First-principles data

Calculations on D03 Fe3Co in Fm-3m with r2SCAN, for its lowest face yield a surface energy of 2.60 J/m² and a work function of 4.88 eV.
With r2SCAN, for its lowest face, we obtain for orthorhombic Co4Ir3 in Immm a surface energy of 2.09 J/m² and a work function of 5.14 eV.
With r2SCAN, for its lowest face, we obtain for hexagonal Zr2Fe3Al in P63/mmc a surface energy of 2.24 J/m² and a work function of 4.22 eV.
Calculations on tetragonal ZrMoN in P4/nmm with r2SCAN, for its lowest face yield a surface energy of 1.48 J/m² and a work function of 2.80 eV.
With r2SCAN+rVV10, for its lowest face, we obtain for tetragonal In2GeSe in I-42d a surface energy of 0.59 J/m² and an ionisation energy of the face of 4.98 eV.
Calculations on CsNa5Bi2 in P3m1 with r2SCAN+rVV10, for its lowest face yield a surface energy of 0.15 J/m².
With r2SCAN+rVV10, for its lowest face, we obtain for cubic SrTiO3 in Pm-3m a surface energy of 1.46 J/m² and an ionisation energy of the face of 6.37 eV.
With r2SCAN, for its lowest face, we obtain for NiAs-type AuSn a surface energy of 0.62 J/m² and a work function of 4.31 eV.
With r2SCAN, for its lowest face, we obtain for tetragonal CuAl3As2Se2 in P-4m2 a surface energy of 0.32 J/m² and an ionisation energy of the face of 6.00 eV.
Calculations on orthorhombic Sc5Ge2Sb2 in Cmce with r2SCAN, for its lowest face yield a surface energy of 0.72 J/m² and a work function of 4.55 eV.
With r2SCAN, for its lowest face, we obtain for trigonal Sc2TiN3 in P-3m1 a surface energy of 1.39 J/m² and a work function of 2.47 eV.
With PBEsol, for its lowest face, we obtain for MgHf4N5 in I4/m a surface energy of 1.66 J/m² and a work function of 2.23 eV.
With r2SCAN+D4, for its lowest face, we obtain for Sb4Te3 in R-3m a surface energy of 0.17 J/m².
With r2SCAN, for its lowest face, we obtain for rhombohedral Tl2Nb3S6 in R32 a surface energy of 0.11 J/m² and a work function of 3.43 eV.
Calculations on tetragonal LaNb4O6 in P4/mmm with r2SCAN, for its lowest face yield a surface energy of 1.17 J/m² and a work function of 2.40 eV.
Calculations on cubic Co21B6Sb2 in Fm-3m with r2SCAN, for its lowest face yield a surface energy of 1.97 J/m² and a work function of 4.65 eV.
With r2SCAN+rVV10, for its lowest face, we obtain for SnSb3 in R-3m a surface energy of 0.37 J/m² and a work function of 4.73 eV.
With r2SCAN, for its lowest face, we obtain for Sc5In2Bi2 in Cmce a surface energy of 0.67 J/m² and a work function of 4.22 eV.
With r2SCAN, for its lowest face, we obtain for tetragonal Zr2Si in I4/mcm a surface energy of 2.07 J/m² and a work function of 4.00 eV.
With r2SCAN+rVV10, for its lowest face, we obtain for Y4C2I5 in C2/m a surface energy of 0.24 J/m² and a work function of 2.77 eV.
With r2SCAN+rVV10, for its lowest face, we obtain for tetragonal LaAgOTe in P4/nmm a surface energy of 0.69 J/m² and an ionisation energy of the face of 4.01 eV.
Calculations on cubic BaPtSi in P213 with r2SCAN+rVV10, for its lowest face yield a surface energy of 1.08 J/m² and a work function of 2.20 eV.
With r2SCAN+rVV10, for its lowest face, we obtain for CuPtTe4 in P2/m a surface energy of 0.35 J/m² and a work function of 4.95 eV.
With r2SCAN, for its lowest face, we obtain for trigonal Nb2C in P-3m1 a surface energy of 2.46 J/m² and a work function of 4.33 eV.